We ran DFT-r2SCAN on DyCu2In [Fm-3m] and found that its ħω_p is 5.09 eV, its Fermi velocity vF (rms) is 7.34 ×10⁵ m/s and its ρ0 × λ is 14.6 ×10⁻¹⁶ Ω m².
We ran DFT-r2SCAN on SrAg5Zn2 [Immm] and found that its bulk modulus B is 68 GPa.
We ran r2SCAN+rVV10 on C4H2N2O2STl2 [P21/c] and found that its zz component of the S electric-field-gradient tensor in its principal axis system is 19.2 ×10²¹ V/m², its η of the EFG at S is 0.30, its magnitude of e²qQ/h at the S site is 32.2 MHz and its highest S NQR frequency is 16.3 MHz.
When CaY6Te8 [Fm-3m] is calculated with r2SCAN+rVV10, the elastic constant C11 is 145 GPa, the elastic constant C12 is 14.3 GPa and the elastic constant C44 is 20.4 GPa.
When hydrogen (H) [P63/mmc] is calculated with r2SCAN+rVV10 shifted to the HSE06 gap, the ordinary-ray index of refraction at a wavelength of 589 nm is 1.17 and the refractive index along the c axis at 589 nm is 1.28. As measured, H2 (solid, P63/mmc) has a refractive index of 1.13 (at 514 nm, 4.4 K, parahydrogen).
When RaSi7P10 [P1] is calculated with DFT-r2SCAN, the E_above_hull is 0.0 meV per atom, the cohesive energy per atom is 4.14 eV/atom, the calculated density is 3.23 g cm⁻³ and the formation energy with SOC is -0.362 eV/atom.
We ran DFT-r2SCAN on LaRh6P4 [P-6m2] and found that its 450 nm reflectance is 53 %, its 550 nm reflectance is 49 %, its 633 nm reflectance is 49 % and its 650 nm reflectance is 48 %.
We ran DFT-r2SCAN on AgRhF6 [P21/c] and found that its Ag 4d orbital occupancy per atom is 9.4, its occupied Ag 4d band centre relative to the VBM is -2.36 eV, its Rh 4d orbital occupancy per atom is 6.6, its occupied Rh 4d band centre relative to the VBM is -3.81 eV, its F 2p orbital occupancy per atom is 5.5 and its occupied F 2p band centre relative to the VBM is -4.03 eV.
When CuPCl [R-3m] is calculated with r2SCAN+rVV10, the electron band mass is 0.36 m₀.
We ran DFT-HSE06 on LiBe2AsH2 [P21/m] and found that its calculated bandgap energy is 3.55 eV.
When Ca6As2ON [P4/mmm] is calculated with DFT-r2SCAN, the formation energy per atom is -1.55 eV/atom.
When Ti2TaW6 [C2/m] is calculated with DFT-r2SCAN, the 450 nm reflectance is 53 %, the 550 nm reflectance is 55 %, the 633 nm reflectance is 58 % and the 650 nm reflectance is 59 %.